Crystal & System & Theory & Attractive force drawing SiH back to the surface after 7.28 fs [eV/Å] & Attractive force drawing SiH back to the surface after 13.63 fs [eV/Å] & Attractive force drawing SiH back to the surface after 21.46 fs [eV/Å] & Attractive force drawing SiH back to the surface after 30.11 fs [eV/Å] & Attractive force drawing SiH back to the surface after 40.53 fs [eV/Å] & Attractive force drawing SiH back to the surface after 53.05 fs [eV/Å] \\
\hline
H-Si(110) with one Si-H bond on each topmost Si atom & recoil ejection of SiH from the surface, kick 25° from the outward normal at a random open azimuth to the group SiH as a whole, which has 3 Si-Si bonds to the surface and whose Si lies 1.22 Å below the highest atom, 1.25 nm² cell at 0 K, one trajectory after a recoil of 11.61 eV & r2SCAN molecular dynamics & 2.93 & 3.42 & 3.18 & 2.46 & 1.57 & 1.41 \\